Q: What does PBE give for MoW6 (#12)?
A: The density of electronic states g(E) within roughly 0.2 eV on either side of the Fermi level is 0.471 states/eV per atom.

Task: estimate the PBEsol result for AlYGe(010) surface (#63) (10.3 Å thick film) (remark: doubtful).
Answer: density of electronic states g(E) within roughly 0.2 eV on either side of the Fermi level 0.390 states/eV per atom